{"compound": "YSc2SbO7", "space_group": "Cmcm", "method": "hybrid DFT (HSE06)", "calculated band gap [eV]": 5.3}
{"compound": "AgCs2Ge3Sb", "space_group": "P2_13", "method": "DFT (r2SCAN)", "bulk modulus [GPa]": 26}
{"compound": "ScTi2Mo2Tc2", "space_group": "R-3m", "system": "(01-18) surface", "method": "DFT (r2SCAN)", "surface energy [J/m2]": 2.5}
{"compound": "CoGe2O6", "space_group": "P4_2/mnm", "method": "r2SCAN+U", "calculated least direct gap [eV]": 0.79}
{"compound": "chalcopyrite cadmium silicon arsenide", "space_group": "I-42d", "method": "HSEsol", "calculated least direct gap [eV]": 1.54, "density [g/cm³]": 5.17, "energy above competing phases [meV/atom]": -54, "experimental value": "band gap = 1.6 eV, density = 5.12 g/cm³ (chalcopyrite, 298 K, X-ray)"}
{"compound": "S4Te2Ti3", "space_group": "P-3m1", "method": "r2SCAN+rVV10", "bulk modulus [GPa]": 38}
{"compound": "alpha-alumina", "method": "DFT (r2SCAN)", "hole self-trapping energy [eV]": 0.80, "depth of the self-trapped hole's level [eV]": 2.33}
{"compound": "I2Na2SrTe (001) surface", "space_group": "P4/nmm", "method": "HSE06, as a correction to r2SCAN+rVV10", "ionisation energy by HSE06 [eV]": 5.07, "electron affinity by HSE06 [eV]": 2.26}
{"compound": "Pd6SiSb", "space_group": "Pmc21", "method": "DFT (r2SCAN)", "density [g/cm³]": 10.32, "energy above competing phases [meV/atom]": 56, "cohesive energy [eV/atom]": 4.44, "states at Fermi level [per eV per atom]": 0.37}
{"compound": "Cu3LiMg2", "space_group": "P6_3/mmc", "method": "DFT (r2SCAN)", "net moment [μB/atom]": 0.0}
{"compound": "AsNbO4 (100) surface", "space_group": "P2_1/c", "method": "r2SCAN+rVV10", "surface energy [J/m2]": 0.3}
{"compound": "AuNTi2", "space_group": "P4/nmm", "method": "DFT (r2SCAN)", "density [g/cm³]": 9.51, "energy above competing phases [meV/atom]": 86, "cohesive energy [eV/atom]": 5.57, "states at Fermi level [per eV per atom]": 0.46}
{"compound": "cubic AlO4V2", "method": "DFT (r2SCAN)", "shear modulus [GPa]": 91, "Young's modulus [GPa]": 239}
{"compound": "CaKLu4NaO8", "space_group": "P2_1/m", "method": "DFT (r2SCAN)", "net moment [μB/atom]": 0.0}
{"compound": "Mo2P (dimolybdenum phosphide)", "space_group": "Pnma", "system": "(011) slab", "method": "RPBE", "adsorption energy of whole N2 in RPBE [eV]": -0.77}
{"compound": "Li13N7Zn4", "space_group": "R3m", "method": "DFT (r2SCAN)", "volume [Å³/atom]": 10}
{"compound": "In8MoSb15SeSn4Zn3", "space_group": "Cm", "method": "r2SCAN+rVV10", "shear modulus [GPa]": 20, "Young's modulus [GPa]": 52}
{"compound": "Ir2TcW", "space_group": "Cmcm", "method": "DFT (r2SCAN)", "net moment [μB/atom]": 0.0}
{"compound": "CuO4ScZn2", "space_group": "P-3m1", "method": "DFT (r2SCAN)", "volume [Å³/atom]": 12}
{"compound": "CaCdHInOS3", "space_group": "R-3m", "method": "HSE06+D3", "volume [Å³/atom]": 18}
{"compound": "GaO8Ti2V", "space_group": "Pc", "method": "DD-RSH-CAM", "calculated band gap by DD-RSH-CAM [eV]": 3.58}
{"compound": "Bi8K5W44Zr8", "space_group": "P4/mmm", "method": "r2SCAN+rVV10", "volume [Å³/atom]": 23}
{"compound": "Mo2NZn (10-12) surface", "space_group": "P6_3/mmc", "method": "DFT (PBEsol)", "work function [eV]": 4.6}
{"compound": "LiS6Se2TaW3", "space_group": "P6_3/mmc", "method": "DFT (r2SCAN)", "energy of formation [eV/atom]": -1.0}